Crystal	Symmetry	System	Theory	Remark	Result
Zr-Ag compound Zr₂Ag	I4/mmm, No. 139	at p = 1.5 GPa	PBEsol	-	lowest optical phonon frequency at Γ (imaginary shown as negative) 122.3 cm-1
zirconium silver boride ZrAg₃B₂	P6/mmm, No. 191	-	PET-OMat-S (machine-learned potential)	-	lowest optical phonon frequency at Γ (imaginary shown as negative) 59.22 cm-1
Pt-Co-Ni compound PtCoNi₆	P4/mmm, No. 123	-	SevenNet-l3i5 (machine-learned potential)	-	lowest optical phonon frequency at Γ (imaginary shown as negative) 106.9 cm-1
ordered Ba₀.₅Sr₀.₅ZrO₃	Fm-3m, No. 225	-	rigid-ion Morse (force field)	-	lowest optical phonon frequency at Γ (imaginary shown as negative) -67.96 cm-1
Rh-Al compound Rh₃Al₄	Cm, No. 8	-	MACE-MPA-0 (machine-learned potential)	-	lowest optical phonon frequency at Γ (imaginary shown as negative) 79.55 cm-1
GeSi7C8	P3m1	-	SevenNet-0 (machine-learned potential)	-	lowest optical phonon frequency at Γ (imaginary shown as negative) 81.56 cm-1
ordered GeHf₀.₅Ti₀.₅O₃	Fm-3m, No. 225	-	MACE-MPA-0 (machine-learned potential)	-	lowest optical phonon frequency at Γ (imaginary shown as negative) -247.3 cm-1
NbSrKSbO₆	F-43m, No. 216	-	MACE-MPA-0 (machine-learned potential)	-	lowest optical phonon frequency at Γ (imaginary shown as negative) -124.0 cm-1
titanium aluminum nitride Ti₄AlN₃	P6₃/mmc, No. 194	-	GFN1-xTB (tight binding)	-	lowest optical phonon frequency at Γ (imaginary shown as negative) 57.38 cm-1
AgGaO₂ (silver gallium oxide)	P4/mmm, No. 123	-	LDA	-	lowest optical phonon frequency at Γ (imaginary shown as negative) -246.7 cm-1
tetragonal BaTiO3	P4mm	+2.4% biaxial strain in the (100) plane, other dimensions held	PET-OMAD-S (machine-learned potential)	-	lowest optical phonon frequency at Γ (imaginary shown as negative) -223.7 cm-1
lanthanum scandium indium carbide La₃Sc₃In₂C₂	P-4m2, No. 115	-	PET-MAD-S 1.6 (machine-learned potential)	-	lowest optical phonon frequency at Γ (imaginary shown as negative) -145.2 cm-1
scandium gallium aluminum nitride ScGa₂Al₃N₆	Cm, No. 8	-	PET-OMat-S (machine-learned potential)	-	lowest optical phonon frequency at Γ (imaginary shown as negative) 142.6 cm-1
NbSe₂ (niobium diselenide)	-	nanosheet, under an in-plane biaxial strain of -0.75%	PBE	-	lowest optical phonon frequency at Γ (imaginary shown as negative) 125.4 cm-1
MnI₂ (manganese(II) iodide)	P-3m1, No. 164	at p = 6 GPa	rev-vdW-DF2	not the ground state	lowest optical phonon frequency at Γ (imaginary shown as negative) 83.65 cm-1
LiNaClBr	R3m	-	PBE	-	lowest optical phonon frequency at Γ (imaginary shown as negative) 77.51 cm-1; average ε_∞ 2.898